We ran rev-vdW-DF2 on C2H2 adsorbed on the N termination of epsilon-TaN(10-11) (remark: this method missed its lab check on binding energies) and found that its harmonic free energy of adsorption at 10 Pa (200 °C) is -2.38 eV, its harmonic free energy of adsorption at 10 Pa (300 °C) is -2.12 eV and its harmonic free energy of adsorption at 10 Pa (400 °C) is -1.86 eV.

When CH3CH2I on Ru(0001) is calculated with rev-vdW-DF2 (remark: this method missed its lab check on binding energies), the harmonic free energy of adsorption at 10 Pa (200 °C) is -0.22 eV, the harmonic free energy of adsorption at 10 Pa (300 °C) is 0.02 eV and the harmonic free energy of adsorption at 10 Pa (400 °C) is 0.26 eV.

When RhCp(CO)2 adsorbed on Rh(211) is calculated with r2SCAN+rVV10//rev-vdW-DF2 (remark: the same calculation in rev-vdW-DF2 missed its lab check on binding energies; a bond is so stretched that an adsorbate may be little more than its pieces; the slab's lower magnetic state isn't used), the harmonic free energy of adsorption at 10 Pa (200 °C) is -3.99 eV, the harmonic free energy of adsorption at 10 Pa (300 °C) is -3.69 eV and the harmonic free energy of adsorption at 10 Pa (400 °C) is -3.40 eV.

We ran optB88-vdW//rev-vdW-DF2 on IrCp(CO)2 adsorbed on Al/Ir-terminated IrAl(110) (remark: the same calculation in rev-vdW-DF2 missed its lab check on binding energies) and found that its harmonic free energy of adsorption at 10 Pa (200 °C) is -1.29 eV, its harmonic free energy of adsorption at 10 Pa (300 °C) is -0.99 eV and its harmonic free energy of adsorption at 10 Pa (400 °C) is -0.69 eV.

We ran rev-vdW-DF2 on CH2NH* on Hf/N-terminated HfN(100) (remark: this method missed its lab check on binding energies) and found that its harmonic free energy of adsorption at 10 Pa (200 °C) is -0.74 eV, its harmonic free energy of adsorption at 10 Pa (300 °C) is -0.49 eV and its harmonic free energy of adsorption at 10 Pa (400 °C) is -0.23 eV.

We ran rev-vdW-DF2 on CH3C(CH3)NH on Mo(110) (remark: this method missed its lab check on binding energies) and found that its harmonic free energy of adsorption at 10 Pa (200 °C) is -0.75 eV, its harmonic free energy of adsorption at 10 Pa (300 °C) is -0.46 eV and its harmonic free energy of adsorption at 10 Pa (400 °C) is -0.18 eV.

We ran RPBE//rev-vdW-DF2 on HN(CH3)2 on Ir(111) (remark: the same calculation in rev-vdW-DF2 missed its lab check on binding energies) and found that its harmonic free energy of adsorption at 10 Pa (200 °C) is 0.80 eV, its harmonic free energy of adsorption at 10 Pa (300 °C) is 1.07 eV and its harmonic free energy of adsorption at 10 Pa (400 °C) is 1.33 eV.

When HCN adsorbed on Si-terminated Mo5Si3(110) is calculated with r2SCAN+rVV10//rev-vdW-DF2 (remark: the same calculation in rev-vdW-DF2 missed its lab check on binding energies), the harmonic free energy of adsorption at 10 Pa (200 °C) is -0.54 eV, the harmonic free energy of adsorption at 10 Pa (300 °C) is -0.28 eV and the harmonic free energy of adsorption at 10 Pa (400 °C) is -0.03 eV.

We ran r2SCAN+rVV10//rev-vdW-DF2 on SiHF3/NiSi2(111) (Si-terminated) (remark: the same calculation in rev-vdW-DF2 missed its lab check on binding energies) and found that its harmonic free energy of adsorption at 10 Pa (200 °C) is 0.87 eV, its harmonic free energy of adsorption at 10 Pa (300 °C) is 1.08 eV and its harmonic free energy of adsorption at 10 Pa (400 °C) is 1.29 eV.

When CH2CHOH adsorbed on W(110) is calculated with optB88-vdW//rev-vdW-DF2 (remark: the same calculation in rev-vdW-DF2 missed its lab check on binding energies), the harmonic free energy of adsorption at 10 Pa (200 °C) is -0.55 eV, the harmonic free energy of adsorption at 10 Pa (300 °C) is -0.27 eV and the harmonic free energy of adsorption at 10 Pa (400 °C) is 0.01 eV.

We ran rev-vdW-DF2 on CH3CH2CHCH2 adsorbed on Si-terminated PtSi(011) (axes b < a < c) (remark: this method missed its lab check on binding energies) and found that its harmonic free energy of adsorption at 10 Pa (200 °C) is -0.43 eV, its harmonic free energy of adsorption at 10 Pa (300 °C) is -0.14 eV and its harmonic free energy of adsorption at 10 Pa (400 °C) is 0.14 eV.

When SiF3N(CH3)2 adsorbed on Si-terminated IrSi(011) (axes b < a < c) is calculated with optB88-vdW//rev-vdW-DF2 (remark: the same calculation in rev-vdW-DF2 missed its lab check on binding energies), the harmonic free energy of adsorption at 10 Pa (200 °C) is 0.41 eV, the harmonic free energy of adsorption at 10 Pa (300 °C) is 0.70 eV and the harmonic free energy of adsorption at 10 Pa (400 °C) is 0.98 eV.